First-principles data

The reaction N-H* + GeH4 → N-GeH3* + H2 (first ligand exchange) on β-Si3N4(0001) surface with 6.0 NH2/nm² and 6.0 NH/nm² (calculated in a cell of 1.50 square nanometers) was studied in HSE06-D3(BJ)//r2SCAN+rVV10 with a ωB97M-V cluster correction (remark: r2SCAN+rVV10 missed its lab check on barriers), where its forward barrier from the adsorbed state equals 2.00 eV, its ΔETS (vs. separated reactants) equals 1.72 eV, its reverse energy barrier from the product state before desorption equals 1.85 eV and its effective barrier with desorption included (largest climb from any state to a later one along the reaction path) equals 2.00 eV.

The etch step (*O)3SiF + HF(g) + HF(g) → (*O)2SiF2 + *OH + HF(g) (HF breaking the Si-O back bond, with a second HF as the proton's relay) on α-quartz SiO2(10-10) at 7.6 vicinal silanol groups/nm² (computational cell spanning 1.31 nm² in the surface plane) was studied in HSE06-D3(BJ)//r2SCAN+rVV10 with a ωB97M-V cluster correction (remark: r2SCAN+rVV10 missed its lab check on barriers; a lower path may exist; the reference surface relaxed to a lower form), where its forward barrier from the adsorbed state equals 2.40 eV, its ΔETS vs. isolated reactants equals 1.17 eV and its backward activation energy Ea,b (adsorbed products as reference) equals 1.27 eV.

The reaction Si-H* + SiH2(NEt2)2 → Si-NEt2* + SiH3(NEt2) (ligand's swap with surface hydrogen) on H/Si(100)-(2×1) with one H at each end of every dimer (calculated in a cell of 1.18 square nanometers) was studied in RPBE//r2SCAN+rVV10 (remark: not checked against measurements; a higher saddle may lie on the way; a lower path may exist; crowded by its periodic images), where its forward barrier from the adsorbed state equals 2.02 eV, its ΔETS (vs. separated reactants) equals 2.52 eV, its reverse energy barrier from the product state before desorption equals 1.73 eV and its effective barrier with desorption included (largest climb from any state to a later one along the reaction path) equals 2.52 eV.

The reaction Ge2H6(g) → Ge2H5* + H* (dissociative adsorption; Ge2H5 goes to the Ge adatom and H to the Ge rest atom) at an adatom and the nearest rest atom (bare Ge and bare Ge) on clean Ge(111)-2×2 with adatoms (1.66 nm² cell) was studied in RPBE//r2SCAN+rVV10 (remark: r2SCAN+rVV10 missed its lab check on barriers; a lower path may exist), where its Ea (relative to the adsorbed state) equals 1.04 eV, its energy of the transition state above the separated reactants equals 1.23 eV, its energy barrier of the reverse step equals 1.67 eV and its ΔE‡_overall, largest rise from any state to a subsequent one equals 1.23 eV.

Within RPBE//r2SCAN+rVV10, the reaction SiH(NMe2)3 → SiH(NMe2)2* + NMe2* (dissociative adsorption) on bare anatase TiO2(101) (calculated in a cell of 1.16 square nanometers) (remark: r2SCAN+rVV10 missed its lab check on barriers) is found to have a forward barrier from the adsorbed state of 0.83 eV, a ΔETS (vs. separated reactants) of 1.55 eV, an Ea (reverse) of 0.85 eV and an effective activation barrier E_eff (maximum height of any state above any preceding state) of 1.55 eV.

The ligand transfer Cl* + H(Me2amd) → Me2amd* + HCl (Me2amd = N,N'-dimethylacetamidinate), which hands Me2amd to a top Hf atom (originally bonded to 4 O and 3 Cl) on chlorinated monoclinic HfO2(-111), with 9.2 Cl per nm² (1.31 nm² cell) was studied in r2SCAN+rVV10 (remark: this method missed its lab check on barriers; a lower path may exist; a surface atom is also pulled from its site; includes the strain of a crowded layer; the saddle may be that of another motion), where its activation energy Ea, referenced to the adsorbed state equals 2.40 eV and its ΔETS (relative to the separated reactants) equals 1.93 eV.

Within RPBE//r2SCAN+rVV10, the reaction AlCl2* → AlCl* + Cl* (decomposition of an adsorbed fragment; the group's Cl moves to a surface Si atom that is two bonds from its site, and its Al atom bonds to a surface Si atom that is bonded to its site) at the two atoms of one dimer (Si-AlCl2 and Si-Cl) on otherwise clean Si0.5Ge0.5(001)-(2×1) strained to the Si lattice constant (−2.0%) (cell cross-section 2.36 nm² parallel to the surface) (remark: r2SCAN+rVV10 missed its lab check on barriers; one random arrangement of the alloy; the surface rearranged as it relaxed) is found to have an Ea of 0.03 eV and an energy barrier of the reverse step of 0.00 eV.